Relaxed structures from a DFT study of the reaction Si-CH3 + H2S → Si-SH + CH4 of one molecule with one Si-CH3 bond in porous organosilicate glass (SiCOH) with two methyl groups to three Si (modelled as Si27C18O45H54)

They can include metastable forms, forms that only their symmetry keeps from distorting, and reference structures, such as a clean host or a free molecule. Many lattices were held, and may come from another functional. Learned potentials proposed many of the starting structures, and made any amorphous part.

A cell of the film with the gas or its products, at a minimum along the reaction's path (18 C, 56 H, 45 O, 1 S and 27 Si atoms), relaxed in r2SCAN+rVV10:
147
Lattice="13.1147 -0.3886 -0.0922 -0.3884 13.3201 0.3641 -0.1153 0.3827 12.5071" pbc="T T T"
O 3.091 1.027 0.12
H 11.546 9.729 0.349
C 10.583 10.248 0.3
Si 10.803 12.077 0.377
O 0.843 5.142 0.592
Si 2.031 11.071 0.629
H 7.237 9.675 0.658
Si 7.901 12.907 0.931
H 11.466 2.994 0.968
Si 2.292 5.687 1.088
H 9.97 9.901 1.14
O 8.077 1.063 1.203
O 1.662 9.626 1.229
H 8.097 4.155 1.306
H 6.404 3.636 1.385
Si 3.092 0.373 1.59
H 3.395 3.566 1.615
O 2.477 12.088 1.812
O 11.529 12.511 1.775
C 7.341 3.693 1.948
O 2.014 7.075 1.866
O 7.828 11.771 2.113
C 3.135 4.47 2.177
O 4.52 0.647 2.277
H 4.477 8.882 2.272
Si 2.065 8.584 2.413
O 1.938 1.059 2.487
Si 7.869 2.021 2.494
H 4.059 4.882 2.597
H 7.179 4.354 2.806
H 2.479 4.168 2.999
H 6.623 9.051 2.958
C 3.736 8.979 3.074
O 12.618 10.552 3.139
O 9.255 2.083 3.335
Si 11.804 11.951 3.259
Si 5.53 0.284 3.486
O 6.74 1.349 3.467
H 3.793 10.003 3.458
O 0.911 8.714 3.552
Si 7.155 11.406 3.557
O 5.672 12.088 3.615
H 8.155 9.221 3.821
C 7.12 9.582 3.771
Si 1.179 1.093 3.911
H 4.026 8.292 3.877
H 11.231 6.254 4.013
O 10.428 11.679 4.049
O 12.647 13.019 4.126
O 0.639 2.58 4.248
Si 0.191 9.947 4.305
H 6.625 9.314 4.71
Si 9.865 2 4.839
O 11.263 2.821 4.829
H 9.817 6.972 4.811
O 7.983 12.071 4.789
O 4.798 0.401 4.912
H 2.721 6.21 4.87
C 10.78 6.48 4.984
O 2.176 0.646 5.093
O 1.3 10.8 5.123
O 10.208 0.457 5.227
O 12.184 8.958 5.205
Si 9.523 12.211 5.297
Si 12.794 2.764 5.358
H 10.596 5.525 5.487
O 0.113 4.686 5.731
H 8.479 3.766 5.844
H 3.057 4.767 5.827
Si 3.521 0.246 5.899
C 2.693 5.799 5.885
H 7.742 2.168 6.048
Si 11.894 7.552 5.974
C 8.691 2.715 6.066
H 2.448 8.424 6.21
O 0.228 7.233 6.342
Si 0.969 5.797 6.534
H 3.386 6.367 6.511
H 3.942 9.301 6.574
Si 1.973 10.768 6.604
H 12.738 0.692 6.71
H 9.64 10.166 6.652
O 3.007 12.012 6.722
C 9.851 11.228 6.812
C 12.959 1.749 6.891
C 2.889 9.188 6.853
H 3.735 2.366 7.139
H 9.098 2.66 7.08
H 10.906 11.309 7.097
C 3.747 1.299 7.385
H 0.858 2.205 7.393
O 11.212 7.929 7.4
H 12.271 2.109 7.664
O 0.749 10.96 7.664
H 9.244 11.582 7.651
H 4.706 1.08 7.866
H 2.834 8.822 7.883
H 2.952 1.109 8.114
O 0.971 5.449 8.129
H 4.632 10.305 8.743
H 4.804 7.258 9.035
Si 11.534 7.959 8.994
Si 0.435 10.777 9.237
O 12.393 6.632 9.361
O 12.417 9.272 9.361
H 4.509 5.586 9.532
H 4.51 11.918 9.453
H 2.602 3.547 9.557
Si 0.597 6.106 9.562
H 9.36 7.094 9.702
H 9.37 8.862 9.709
C 4.606 10.853 9.689
O -0.101 12.18 9.839
C 4.656 6.605 9.902
C 9.965 7.974 9.942
H 3.979 2.526 10.023
O 1.797 10.343 9.983
O 1.835 7.022 10.068
H 5.563 10.697 10.195
C 3.149 3.126 10.406
H 5.579 6.622 10.491
O 1.284 0.977 10.631
O 0.296 4.892 10.573
Si 3.22 10.295 10.755
Si 3.223 7.188 10.901
H 3.571 3.952 10.99
H 10.156 7.969 11.019
H 6.879 0.467 11.06
Si -0.027 12.992 11.234
O 3.441 8.763 11.263
Si 2.055 2.13 11.491
H 6.692 12.042 11.636
O 11.606 13.004 11.646
H 11.022 2.929 11.796
H 9.965 10.341 11.878
Si 0.091 4.397 12.115
O 3.13 11.266 12.069
C 6.498 12.98 12.164
O 0.953 3.026 12.267
H 10.851 4.62 12.314
O 3.123 6.357 12.291
C 11.446 3.71 12.436
S 6.985 8.966 12.393
H 5.643 9.059 12.385
O 0.618 12.045 12.383
H 5.498 12.917 12.607
O 9.262 13.221 12.767

A cell of the film with the gas or its products, at a minimum along the reaction's path (18 C, 56 H, 45 O, 1 S and 27 Si atoms), relaxed in r2SCAN+rVV10:
147
Lattice="13.1147 -0.3886 -0.0922 -0.3884 13.3201 0.3641 -0.1153 0.3827 12.5071" pbc="T T T"
C 11.263 2.963 0.324
H 10.722 3.915 0.361
Si 10.787 11.662 0.428
C 10.134 9.962 0.71
H 10.952 9.238 0.787
Si 2.153 10.792 0.759
O 8.392 1.26 0.91
O 0.632 4.596 0.942
Si 8.125 13.01 0.869
H 6.65 3.811 1.107
H 8.342 4.34 1.147
H 11.234 2.522 1.325
Si 3.131 0.257 1.433
Si 2.005 5.347 1.35
O 1.682 9.455 1.498
C 7.554 3.848 1.724
H 9.584 9.944 1.657
O 11.712 12.083 1.707
O 1.582 6.836 1.845
O 2.551 11.96 1.805
O 4.648 0.591 1.876
H 4.428 8.01 2.114
Si 8.06 2.155 2.225
O 8.021 12.095 2.211
H 3.214 3.443 2.312
O 2.089 0.972 2.439
H 6.574 9.381 2.398
Si 2.018 8.236 2.515
C 2.946 4.45 2.648
H 7.342 4.467 2.602
H 3.873 4.982 2.89
C 3.799 8.259 2.976
O 6.854 1.432 3.055
Si 5.622 0.404 3.16
O 9.363 2.189 3.192
H 8.058 9.198 3.349
H 4.084 9.259 3.321
C 7.066 9.661 3.334
Si 11.933 11.698 3.259
O -0.34 10.708 3.431
Si 7.23 11.484 3.49
H 2.348 4.345 3.559
O 5.763 12.193 3.573
Si 1.251 0.972 3.821
H 4.024 7.548 3.779
O 1.064 8.49 3.807
H 11.546 6.527 3.943
O 10.524 11.503 4.023
O -0.373 13.266 4.09
O 0.659 2.439 4.16
H 6.49 9.241 4.163
O 4.806 0.75 4.497
Si 0.48 9.826 4.51
Si 9.939 1.978 4.697
H 10.113 7.226 4.727
O 11.339 2.798 4.805
O 8.061 11.864 4.837
C 11.025 6.647 4.899
O 10.27 0.408 4.953
O 2.212 0.521 5.031
O 1.7 10.724 5.087
H 10.742 5.648 5.246
Si 9.62 12.131 5.23
Si 12.87 2.608 5.319
Si 3.71 0.39 5.634
O 12.607 8.949 5.6
H 7.768 2.073 5.825
H 8.547 3.664 5.825
O 0.332 4.462 5.798
C 8.727 2.59 5.942
H 3.146 5.714 5.878
H 4.265 9.185 5.967
Si 12.118 7.479 6.119
O 3.507 12.154 6.434
H 12.636 0.466 6.531
H 3.815 2.611 6.512
O 0.348 6.995 6.516
Si 2.539 10.846 6.482
C 12.951 1.483 6.781
H 2.865 8.456 6.771
C 3.531 9.327 6.767
H 9.855 10.253 6.791
C 10.025 11.334 6.835
Si 0.906 5.517 6.884
C 2.745 5.528 6.879
C 3.929 1.623 6.972
H 9.086 2.419 6.962
H 11.078 11.489 7.096
H 3.136 4.569 7.233
H 0.852 1.814 7.276
H 4.922 1.579 7.426
O 11.332 7.72 7.527
H 12.3 1.855 7.581
H 3.125 6.303 7.551
H 9.411 11.745 7.643
H 4.068 9.36 7.72
O 1.437 11.084 7.658
H 3.179 1.523 7.758
O 0.358 5.108 8.373
Si 11.897 7.985 9.033
O 0.206 9.161 9.005
Si 1.03 10.535 9.109
H 4.471 12.682 9.184
H 4.68 6.843 9.379
H 1.875 3.307 9.463
H 10.474 9.898 9.58
O 12.22 6.555 9.739
H 4.811 0.853 9.789
H 3.427 2.52 9.824
Si 0.243 5.797 9.839
O 0.105 11.653 9.821
H 2.919 13.272 9.809
H 4.477 5.171 9.917
O 2.395 10.28 9.943
C 10.675 8.918 10.023
H 5.473 10.951 10.003
C 3.985 13.184 10.024
H 9.729 8.372 10.103
O 1.675 6.459 10.211
C 2.541 2.979 10.267
C 4.517 6.21 10.257
S 5.415 9.657 10.358
O 0.99 0.619 10.612
H 2.865 3.86 10.828
H 7.185 0.184 10.883
O -0.174 4.67 10.902
H 5.39 6.32 10.909
H 4.12 12.621 10.946
H 11.059 9.08 11.033
Si 2.98 6.697 11.144
Si 3.423 9.772 11.075
Si -0.008 12.465 11.21
Si 1.693 1.84 11.427
O 3.053 8.277 11.551
O 11.568 12.144 11.581
H 6.708 11.88 11.959
H 10.617 2.672 12.153
C 6.687 12.951 12.185
O 0.561 2.593 12.307
Si 12.873 3.618 12.299
O 3.324 10.793 12.337
O 0.824 11.676 12.344
H 9.34 10.018 12.425
O 2.793 1.204 12.451
O 2.833 5.856 12.524
H 5.702 13.186 12.602
O 9.48 13.13 12.74

A cell of the film after the reaction, with the volatile product taken out (17 C, 52 H, 45 O, 1 S and 27 Si atoms), relaxed in r2SCAN+rVV10:
142
Lattice="13.1147 -0.3886 -0.0922 -0.3884 13.3201 0.3641 -0.1153 0.3827 12.5071" pbc="T T T"
O 3.048 0.885 0.094
C 11.437 3.027 0.17
H 10.884 3.971 0.174
O 9.562 12.943 0.322
H 11.228 9.543 0.528
C 10.347 10.194 0.537
Si 10.848 11.965 0.456
Si 8.458 -0.231 0.585
Si 2.11 10.876 0.731
O 0.813 4.672 0.78
O 8.246 1.317 1.041
H 11.399 2.608 1.182
Si 2.19 5.406 1.208
H 6.628 3.905 1.445
O 1.75 9.466 1.394
H 8.336 4.378 1.484
H 9.802 10.004 1.468
Si 3.139 0.261 1.573
O 1.761 6.855 1.794
O 2.536 11.97 1.846
O 11.696 12.338 1.804
H 3.479 3.477 1.995
C 7.543 3.874 2.044
O 4.603 0.578 2.165
H 4.478 8.26 2.234
O 8.002 12.126 2.261
Si 8.012 2.139 2.422
C 3.13 4.416 2.439
H 6.643 9.393 2.37
O 2.028 0.94 2.526
Si 2.051 8.288 2.467
H 4.009 4.96 2.802
H 7.365 4.439 2.965
C 3.786 8.414 3.069
O 12.706 10.35 3.213
O 6.832 1.409 3.284
O 9.367 2.071 3.312
H 2.494 4.161 3.293
H 8.133 9.212 3.31
C 7.127 9.646 3.317
Si 11.919 11.768 3.297
Si 5.625 0.353 3.4
H 3.985 9.406 3.49
Si 7.25 11.464 3.542
O 0.963 8.488 3.66
O 5.775 12.147 3.69
H 4.016 7.664 3.833
Si 1.264 0.942 3.949
H 11.502 6.255 3.903
O 10.514 11.526 4.049
H 6.562 9.178 4.128
O 0.665 2.408 4.27
O -0.341 13.205 4.268
Si 0.319 9.78 4.388
H 10.024 6.907 4.64
O 4.893 0.626 4.809
Si 9.931 1.902 4.827
C 10.972 6.401 4.85
O 11.327 2.725 4.91
O 8.076 11.815 4.9
O 10.267 0.343 5.134
O 2.273 0.539 5.138
O 1.486 10.638 5.105
H 10.755 5.409 5.258
H 2.958 6.001 5.34
Si 9.631 12.072 5.308
Si 12.867 2.608 5.405
O 12.36 8.854 5.377
Si 3.702 0.19 5.819
O 0.258 4.508 5.78
H 8.523 3.613 5.897
H 7.767 2.013 5.973
Si 11.998 7.392 6.004
C 8.719 2.547 6.055
H 3.658 8.755 6.063
H 3.188 4.605 6.399
C 2.786 5.624 6.353
O 3.386 11.901 6.41
O 0.299 7.046 6.455
Si 2.277 10.72 6.524
H 12.75 0.524 6.726
Si 0.984 5.597 6.728
H 9.917 10.114 6.763
C 3.098 9.129 6.926
C 10.074 11.193 6.858
C -0.091 1.955 7.013
H 9.094 2.423 7.076
H 3.352 6.244 7.052
H 11.132 11.352 7.098
H 2.347 8.378 7.192
H 3.8 2.156 7.296
C 3.88 1.072 7.42
H 0.935 1.962 7.396
O 11.203 7.671 7.399
H 12.374 1.945 7.718
O 1.182 11.145 7.663
H 9.477 11.559 7.7
H 3.794 9.248 7.761
H 4.854 0.861 7.875
H 3.1 0.752 8.12
O 0.738 5.206 8.294
Si 11.705 7.899 8.931
O -0.147 9.311 9.017
H 4.622 7.087 9.143
Si 0.759 10.626 9.129
H 2.357 3.355 9.526
O 12.24 6.48 9.519
H 4.386 5.387 9.578
H 10.04 9.539 9.647
H 4.989 11.477 9.636
Si 0.4 5.888 9.726
H 9.436 7.884 9.845
O 2.115 10.286 9.943
O -0.066 11.791 9.89
H 3.814 2.434 9.96
C 4.509 6.394 9.985
C 10.317 8.524 9.951
S 5.214 10.2 9.992
O 1.682 6.752 10.216
C 2.948 2.967 10.361
O 1.321 0.639 10.594
H 5.44 6.418 10.561
O 0.045 4.708 10.754
Si 3.336 9.987 10.948
H 7.143 0.331 10.969
H 3.316 3.813 10.951
Si 3.08 6.898 11.029
H 10.596 8.546 11.007
Si 0.024 12.655 11.253
Si 1.952 1.878 11.449
O 3.269 8.462 11.47
O 11.659 12.663 11.657
H 6.77 11.974 11.905
H 10.807 2.71 12.011
O 0.74 2.648 12.194
Si -0.058 4.063 12.248
H 9.583 10.299 12.21
O 3.23 11.019 12.199
C 6.672 13.017 12.222
O 3.011 6.012 12.388
O 0.698 11.762 12.424
H 5.665 13.145 12.636

A cell of the film after the reaction, with the volatile product taken out (17 C, 52 H, 45 O, 1 S and 27 Si atoms), relaxed in r2SCAN+rVV10:
142
Lattice="13.1147 -0.3886 -0.0922 -0.3884 13.3201 0.3641 -0.1153 0.3827 12.5071" pbc="T T T"
O 3.056 0.889 0.09
C 11.446 3.034 0.174
H 10.887 3.975 0.159
O 9.554 12.954 0.307
Si 10.84 11.975 0.446
H 11.219 9.553 0.523
C 10.337 10.204 0.512
Si 8.457 -0.217 0.583
Si 2.102 10.883 0.727
O 0.821 4.688 0.777
O 8.248 1.331 1.042
H 11.408 2.633 1.193
Si 2.205 5.411 1.205
O 1.749 9.469 1.386
H 9.765 10.008 1.425
H 6.663 3.936 1.476
H 8.379 4.38 1.532
Si 3.138 0.266 1.57
O 1.788 6.856 1.806
O 2.529 11.975 1.844
O 11.683 12.341 1.799
H 3.48 3.464 1.959
C 7.575 3.881 2.08
O 4.601 0.577 2.167
H 4.482 8.298 2.26
H 6.659 9.411 2.345
O 8.014 12.14 2.261
Si 8.02 2.135 2.434
C 3.142 4.399 2.42
O 2.027 0.95 2.52
Si 2.053 8.298 2.469
H 4.027 4.928 2.79
H 7.402 4.436 3.008
C 3.78 8.452 3.087
O 12.694 10.351 3.206
O 6.83 1.407 3.284
O 9.375 2.039 3.324
H 2.506 4.134 3.271
H 8.145 9.216 3.289
C 7.141 9.652 3.297
Si 11.911 11.771 3.291
Si 5.626 0.346 3.398
H 3.963 9.452 3.498
Si 7.259 11.468 3.535
O 0.947 8.487 3.646
O 5.78 12.142 3.675
Si 1.264 0.941 3.943
H 11.467 6.217 3.924
H 4.012 7.715 3.862
H 6.57 9.176 4.1
O 10.511 11.533 4.051
O 0.671 2.406 4.277
O -0.344 13.209 4.255
Si 0.299 9.774 4.379
H 9.999 6.884 4.669
O 4.897 0.604 4.811
Si 9.934 1.889 4.843
O 11.329 2.715 4.925
C 10.948 6.379 4.875
O 8.074 11.82 4.9
O 2.275 0.524 5.126
O 1.467 10.624 5.104
O 10.269 0.334 5.167
H 10.734 5.395 5.303
H 2.933 6.007 5.315
Si 9.629 12.066 5.316
Si 12.872 2.604 5.414
O 12.336 8.842 5.361
Si 3.699 0.169 5.814
O 0.257 4.508 5.784
H 8.51 3.604 5.893
H 7.767 1.998 5.979
Si 11.985 7.385 6.006
C 8.715 2.541 6.06
H 3.594 8.707 6.083
C 2.782 5.633 6.333
H 3.191 4.618 6.375
O 3.375 11.878 6.399
O 0.291 7.046 6.453
Si 2.255 10.708 6.523
Si 0.984 5.601 6.726
H 12.765 0.526 6.751
H 9.915 10.097 6.764
C 3.062 9.115 6.948
C 10.07 11.175 6.86
C -0.071 1.958 7.024
H 3.357 6.261 7.017
H 9.087 2.428 7.084
H 11.128 11.337 7.099
H 3.798 2.126 7.303
H 2.31 8.383 7.259
C 3.875 1.041 7.421
H 0.962 1.967 7.389
O 11.2 7.676 7.404
H 12.409 1.956 7.737
O 1.159 11.151 7.656
H 9.474 11.541 7.703
H 3.782 9.252 7.76
H 4.846 0.824 7.877
H 3.091 0.72 8.116
O 0.745 5.21 8.293
Si 11.702 7.9 8.937
O -0.159 9.322 9.029
H 4.63 7.1 9.14
Si 0.748 10.638 9.128
H 2.363 3.358 9.519
O 12.246 6.483 9.518
H 4.397 5.399 9.573
H 4.955 11.5 9.604
Si 0.407 5.892 9.726
H 10.011 9.514 9.67
H 9.437 7.846 9.842
O 2.109 10.298 9.934
O -0.071 11.806 9.888
H 3.82 2.441 9.965
C 4.518 6.407 9.981
C 10.305 8.501 9.959
S 5.205 10.234 9.982
O 1.688 6.755 10.215
C 2.951 2.974 10.36
O 1.321 0.648 10.597
H 5.448 6.432 10.558
O 0.052 4.711 10.753
H 3.315 3.823 10.948
Si 3.33 10.002 10.94
H 7.096 0.344 10.986
Si 3.087 6.909 11.024
H 10.581 8.51 11.016
Si 0.019 12.666 11.253
Si 1.957 1.885 11.45
O 3.27 8.475 11.457
O 11.654 12.678 11.652
H 6.766 11.986 11.911
H 10.823 2.703 12.026
O 0.75 2.657 12.201
H 9.597 10.314 12.164
O 3.22 11.032 12.191
C 6.656 13.024 12.237
Si -0.05 4.072 12.251
O 3.023 6.026 12.385
O 0.687 11.769 12.425
H 5.656 13.131 12.672

A cell of the film after the gas was taken out (18 C, 54 H, 45 O and 27 Si atoms), relaxed in r2SCAN+rVV10:
144
Lattice="13.1147 -0.3886 -0.0922 -0.3884 13.3201 0.3641 -0.1153 0.3827 12.5071" pbc="T T T"
O 3.104 1.008 0.132
C 10.497 10.364 0.294
H 11.432 9.802 0.39
Si 10.812 12.178 0.401
O 0.785 5.055 0.62
Si 2.013 11.045 0.645
H 11.443 2.856 1.001
Si 7.962 13.071 0.972
O 8.017 1.28 1.054
Si 2.223 5.639 1.101
H 9.823 10.039 1.095
O 1.643 9.602 1.245
H 6.325 3.785 1.488
H 8.003 4.357 1.482
Si 3.113 0.344 1.597
H 3.371 3.552 1.669
O 2.452 12.067 1.826
O 11.557 12.539 1.809
O 1.914 7.036 1.852
C 7.255 3.811 2.065
C 3.093 4.461 2.212
H 4.466 8.706 2.242
O 4.562 0.572 2.257
O 8.006 12.128 2.302
Si 7.841 2.111 2.439
Si 2.04 8.538 2.41
H 6.757 9.337 2.394
O 1.993 1.056 2.517
H 4.007 4.902 2.624
H 2.443 4.162 3.041
H 7.068 4.371 2.987
C 3.736 8.863 3.045
O 12.633 10.552 3.149
O 9.259 2.134 3.23
Si 11.831 11.958 3.286
O 6.779 1.335 3.413
H 8.226 9.234 3.379
C 7.201 9.621 3.352
H 3.849 9.891 3.404
Si 5.573 0.267 3.481
O 0.914 8.702 3.574
Si 7.248 11.444 3.571
O 5.744 12.074 3.682
Si 1.223 1.09 3.935
H 3.992 8.183 3.865
H 11.251 6.279 3.97
H 6.632 9.133 4.148
O 10.465 11.683 4.089
O -0.423 13.402 4.245
O 0.676 2.577 4.26
Si 0.209 9.949 4.317
Si 9.841 2.029 4.746
O 11.273 2.788 4.745
H 9.83 7.011 4.746
O 4.835 0.436 4.899
H 2.713 6.162 4.939
C 10.782 6.504 4.934
O 8.027 11.824 4.949
O 2.213 0.654 5.126
O 1.327 10.805 5.119
O 10.092 0.478 5.153
O 12.209 8.968 5.231
Si 12.78 2.735 5.339
Si 9.563 12.193 5.349
H 10.576 5.548 5.426
H 8.505 3.862 5.7
O 0.076 4.655 5.756
Si 3.574 0.244 5.901
H 7.721 2.293 5.949
H 3.031 4.726 5.914
C 8.685 2.811 5.95
C 2.664 5.757 5.956
Si 11.889 7.548 5.963
H 2.418 8.417 6.244
O 0.205 7.206 6.353
H 12.657 0.638 6.641
Si 0.926 5.763 6.568
H 3.34 6.333 6.593
H 3.933 9.27 6.583
Si 2.002 10.782 6.599
O 3.073 11.998 6.688
H 9.969 10.285 6.839
C 12.887 1.687 6.854
C 2.88 9.183 6.871
C 10.078 11.372 6.908
H 9.09 2.773 6.967
H 11.135 11.58 7.115
H 3.809 2.339 7.174
C 3.809 1.269 7.406
H 0.775 2.116 7.386
O 11.181 7.907 7.383
H 12.182 2.036 7.618
O 0.785 11.029 7.658
H 9.491 11.732 7.759
H 4.763 1.033 7.888
H 2.824 8.837 7.908
H 3.008 1.078 8.128
O 0.893 5.419 8.162
H 4.712 10.19 8.837
H 4.664 7.245 9.017
Si 11.521 7.961 8.972
Si 0.456 10.783 9.22
O 12.486 9.224 9.297
O 12.292 6.591 9.378
H 4.383 5.567 9.501
H 4.582 11.825 9.492
H 2.589 3.542 9.579
Si 0.501 6.071 9.594
H 9.419 9.015 9.643
H 9.301 7.249 9.707
C 4.654 10.768 9.764
C 4.538 6.581 9.88
C 9.955 8.1 9.918
O -0.147 12.145 9.86
H 3.984 2.536 10.023
O 1.828 10.382 9.963
O 1.724 6.999 10.111
H 5.59 10.624 10.312
C 3.147 3.118 10.419
H 5.474 6.593 10.448
O 1.341 0.918 10.618
O 0.202 4.851 10.598
Si 3.216 10.262 10.789
Si 3.129 7.156 10.918
H 6.93 0.162 11.032
H 3.557 3.942 11.014
H 10.146 8.126 10.994
Si -0.019 12.973 11.243
O 3.351 8.724 11.294
Si 2.068 2.092 11.49
O 11.644 13.061 11.673
H 10.99 2.805 11.827
H 9.921 10.488 11.843
H 6.797 11.832 11.983
Si 0.04 4.317 12.132
O 3.117 11.244 12.092
O 0.932 2.961 12.247
O 3.049 6.303 12.298
C 6.573 12.857 12.295
O 9.71 0.095 12.432
H 10.793 4.485 12.366
O 0.598 12.01 12.393
C 11.407 3.585 12.472
H 5.574 12.86 12.743

A cell of the film with the gas or its products, at a minimum along the reaction's path (18 C, 56 H, 45 O, 1 S and 27 Si atoms), relaxed in r2SCAN+rVV10:
147
Lattice="13.1147 -0.3886 -0.0922 -0.3884 13.3201 0.3641 -0.1153 0.3827 12.5071" pbc="T T T"
H 6.12 0.177 0.125
O 3.058 0.971 0.226
C 10.532 10.291 0.44
Si 10.861 12.103 0.432
O 9.469 12.947 0.39
O 0.715 5.075 0.547
H 11.469 9.724 0.461
Si 1.989 11.011 0.695
Si 8.448 -0.127 0.803
H 11.33 2.866 0.789
Si 2.143 5.614 1.107
H 6.093 3.233 1.273
H 7.565 4.221 1.347
O 1.597 9.562 1.264
H 9.949 10.018 1.328
O 8.541 1.307 1.561
Si 3.088 0.293 1.686
H 3.235 3.497 1.688
O 11.733 12.53 1.747
C 6.886 3.596 1.936
O 1.82 6.995 1.88
O 2.375 12.028 1.899
H 4.448 8.604 2.02
C 2.948 4.403 2.23
O 4.569 0.474 2.299
O 7.851 12.005 2.256
Si 2.049 8.495 2.406
H 6.664 9.217 2.496
O 2.021 1.028 2.649
Si 7.788 2.191 2.701
H 6.424 4.226 2.702
H 3.851 4.828 2.68
C 3.801 8.771 2.889
H 2.263 4.106 3.031
O 12.754 10.537 3.143
H 3.971 9.795 3.242
Si 11.912 11.919 3.23
H 8.189 9.152 3.396
C 7.159 9.526 3.419
O 6.763 1.216 3.521
Si 5.536 0.175 3.565
Si 7.201 11.351 3.598
H 4.118 8.084 3.68
O 1.031 8.702 3.657
O 8.887 2.737 3.759
O 5.704 11.976 3.817
O 10.468 11.604 3.874
Si 1.185 1.068 4.03
H 11.198 6.292 4.139
O 12.676 12.965 4.195
O 0.598 2.547 4.312
H 6.645 9.05 4.259
Si 0.3 9.96 4.353
O 10.08 0.535 4.618
O 4.735 0.378 4.942
Si 9.816 2.102 4.935
O 11.239 2.879 4.882
H 2.739 6.266 4.858
H 9.835 7.101 4.94
O 8.087 11.756 4.906
C 10.778 6.572 5.111
Si 9.624 12.243 5.119
O 12.266 9.006 5.242
O 1.398 10.829 5.172
O 2.129 0.665 5.27
Si 12.773 2.81 5.397
H 10.559 5.643 5.647
O 0.134 4.732 5.7
H 3.067 4.789 5.766
C 2.718 5.824 5.86
Si 3.517 0.263 6.005
Si 11.952 7.627 6.048
H 2.572 8.427 6.275
O 0.269 7.265 6.394
Si 1.001 5.819 6.526
H 3.424 6.363 6.497
H 4.051 9.368 6.537
H 8.019 1.811 6.568
C 8.998 2.302 6.573
Si 2.039 10.76 6.668
C 10.334 11.687 6.717
H 11.429 11.723 6.673
H 12.613 0.807 6.844
H 8.844 3.359 6.814
C 3.022 9.218 6.879
O 3.006 12.045 6.876
C 12.917 1.853 6.97
H 10.053 10.656 6.956
H 3.855 2.407 7.173
H 9.59 1.852 7.377
H 0.832 2.243 7.435
C 3.827 1.349 7.451
O 11.319 8.054 7.485
H 10.003 12.341 7.527
H 12.289 2.3 7.749
O 0.771 10.843 7.693
H 4.783 1.099 7.923
H 3.042 8.873 7.918
O 1.02 5.418 8.109
H 3.037 1.212 8.197
H 4.915 10.189 9.028
H 4.799 7.216 9.148
Si 11.632 7.946 9.076
Si 0.538 10.73 9.285
O 12.386 6.532 9.352
O 12.614 9.161 9.529
H 2.67 3.48 9.65
Si 0.611 6.033 9.551
H 4.519 5.548 9.662
H 4.782 11.814 9.705
S 8.544 11.972 9.72
H 9.413 7.181 9.759
H 9.886 11.945 9.767
O -0.075 12.129 9.837
H 9.531 8.946 9.858
C 4.641 6.574 10.021
C 10.071 8.01 10.036
O 1.967 10.448 9.97
C 4.809 10.75 9.961
O 1.816 6.967 10.096
H 4.035 2.469 10.17
C 3.186 3.063 10.52
O 0.325 4.78 10.521
H 5.548 6.616 10.633
H 5.706 10.567 10.561
O 1.316 0.908 10.677
Si 3.296 10.265 10.88
H 8.488 12.641 10.881
Si 3.174 7.144 10.977
H 3.576 3.893 11.119
H 10.277 7.938 11.108
Si -0.012 12.929 11.241
H 7.094 0.982 11.303
O 3.356 8.714 11.361
Si 2.057 2.061 11.563
H 11.013 2.795 11.6
O 11.603 12.939 11.618
H 6.363 12.6 12.042
C 6.928 0.267 12.116
Si 0.039 4.303 12.058
H 10.773 4.482 12.1
H 9.844 10.375 12.063
O 3.14 11.224 12.197
O 0.919 2.954 12.291
C 11.377 3.584 12.266
O 3.03 6.293 12.354
O 0.602 11.966 12.39
